| Compound | Symmetry | Method | Calculated electronic band gap [eV] |
|---|---|---|---|
| PtRh3 | Pm-3m | HSE06 | 0.00 |